Computed values

## Ti5RuRh4 (space group P4/mmm)
DFT (r2SCAN) results
elastic tensor component C11: 238 GPa
elastic tensor component C12: 220 GPa
elastic tensor component C13: 169 GPa
elastic tensor component C33: 298 GPa
elastic tensor component C44: 64.4 GPa
elastic tensor component C66: 67.2 GPa

## CoLi2O6Rh2 (space group C2/m)
hybrid DFT (HSE06) results
max. abs. magnetic moment per Rh atom (within atomic spheres): 0.31 μ_B
max. abs. magnetic moment per O atom (within atomic spheres): 0.11 μ_B